* intermediate in the aqueous cleavage of the Si-O bond of Si(CH3)3-OSi(OH)3 (a cluster model of a silylated oxide or low-k film) by HF2⁻, 3 further explicit waters, etchant at 1 mol/L, associative path; at this point: adduct: ωB97M-V/SMD//B3LYP-D4 Si-O Wiberg bond order (bond to the leaving group) 0.36, intrinsic atomic orbital charge on the central Si 1.58 e, intrinsic atomic orbital charge on the leaving O -1.03 e, Si-F Wiberg bond order (new bond) 0.42
* diamond cubic Si (Fd-3m), Se on Si's site, net spin 1 μB at charge +1 and 0 μB at charge 0: r2SCAN (remark: this method missed its lab check) transition level above valence band (+1/0) 0.58 eV, transition level below conduction band (+1/0) 0.20 eV; vs measured: Si (Fd-3m): defect level below the conduction band = 300 meV (for Se, donor, thermal ionisation energy), defect level below the conduction band = 0.3 eV (for Se, donor, neutral substitutional Se (B-center), DLTS)
* gas-phase dissociation AlMe2(acac)⁺ → AlMe2⁺ + acac, acac: acetylacetonato: ωB97M-V//ωB97X-D3(BJ) (remark: not checked against measurements) dissociation energy at 0 K 3.93 eV
* the gas-phase reaction Ru(tmm)(CO)2 + C6H5OH → RuH(OC6H5)(tmm)(CO)2, second reactant: a molecular model of a phenolic hydroxyl; surface modeled: an oxidised carbon mask, or a resist; tmm: trimethylenemethane: ωB97X-D3(BJ) activation entropy at 298 K and 1 bar (from separated reactants, singlet path) -175.2 J/(mol K), zero-point contribution to the activation enthalpy (from separated reactants, singlet path) -10.4 kJ/mol
* SiH2 adsorbate on the clean (0001) surface of cobalt, 1.19 intact molecules per nm²: rev-vdW-DF2 (remark: the same calculation in r2SCAN+rVV10 missed its lab check) adsorption energy (negative if bound) -3.83 eV
* amorphous HfO2 with 6.7 OH per nm², surface Hf atom (bonded to 6 O, and to F of the adsorbate; 3.1 Å below the adsorbate-free surface's top heavy atom) beside intact adsorbed WF6, coverage 0.84 per nm²: PBEsol ΔSCF on r2SCAN+rVV10 geometries (remark: its lab check passed, but had no case like this; one small patch, and a learned potential made the glass; partly dissociated, with a bond stretched by over 18%; its calibration, in a metal, may not carry over; a bond of the surface opens; less sure for a transition metal in a compound) core-level Hf 4f7/2 binding energy (from the vacuum level of the adsorbate-free surface, calibrated to one measured line) 20.86 eV
* gaseous GaCl2(SMe), name: dichloro(methanethiolato)gallium: binary-encounter-Bethe (BEB) theory on Hartree-Fock orbitals with an ωB97M-V threshold (remark: not checked against measurements) peak total electron-impact ionization cross section 14.8 Å², electron energy at the peak of the ionization cross section 71 eV
* Ir single atom on freestanding 1H-MoS2 (monolayer) with a 21.8° tilt grain boundary of 5-7 dislocation cores and Mo-Mo bonds, at the relaxed adatom position: r2SCAN+rVV10 (remark: the spin state depends on the k-mesh) Hirshfeld moment of Ir 0.52 μB, net spin moment 3 μB
* Zr(OEt)4 adsorbed on hydroxylated α-Al2O3(0001), with 15.3 bridging OH per nm², coverage 0.73 per nm², intact: r2SCAN+rVV10 shortest bond from adsorbate Zr to surface O 2.33 Å, shortest hydrogen bond (O-H···O, from the surface's H to the acceptor) 1.73 Å, largest change in Zr-O bond length on adsorption 0.084 Å, largest change in C-O bond length on adsorption 0.017 Å
* m-ZrO2(-111) surface hydroxylated with 4.5 bridge-bonded OH per nm², reaction O-HfCl3* + H2O → O-HfCl2(OH)* + HCl (co-reactant's ligand exchange; following O-H* + HfCl4 → O-HfCl3* + HCl; the grafted Hf is bonded to two O and one OH of the surface), periodic surface cell, 1.33 nm²: r2SCAN+rVV10 (remark: this method missed its lab check on barriers; a higher saddle may lie on the way; a lower path may exist; the barrier may be largely the molecule's release from another site; the products lie above the transition state; the saddle covers only part of the step) activation barrier (from the adsorbed state) 1.17 eV, transition-state energy (relative to the separated reactants) -0.24 eV, overall barrier (largest rise from any state to a later one, desorption included) 1.88 eV
* CH3N(ads) → CH2N(ads) + H(ads) on the W(110) surface: optB88-vdW//rev-vdW-DF2 (remark: not checked against measurements) reaction energy (each species adsorbed separately) -0.13 eV
* gaseous Os(OH)2, name: dihydroxoosmium: ωB97M-V//ωB97X-D3(BJ) Os 6s share of the extra electron's orbital in the relaxed anion 62 %, Os 5d share of the extra electron's orbital in the relaxed anion 34 %, root-mean-square radius of the extra electron's orbital in the relaxed anion 1.8 Å